Simulation summary

Compound  Space group  Case  Theory  Remark  Result
Nb4W2Mo3(11-20) surface  P-3m1, trigonal  film 9.0 angstroms in thickness  r2SCAN meta-GGA  -  surface energy per unit area 2.83 J m⁻²
LaIr2Al2  P4/nmm, tetragonal  -  HSE06 hybrid DFT  -  density of electronic states g(E) within roughly 0.2 eV on either side of the Fermi level 0.347 states/eV per atom
ordered GaP0.125As0.875  Cm, monoclinic  gallium-site zinc (ZnGa) (site 2 of 8), on 1 of 16 sublattice sites  r2SCAN+rVV10  doubtful: it includes the strain energy of another functional's geometry  ΔE_sub 0.80 eV
BaAuBiSe3(010) surface  P21/m, monoclinic  film 4.2 angstroms in thickness  SCAN+rVV10  doubtful: it includes the strain energy of another functional's geometry  surface energy per unit area 0.45 J m⁻²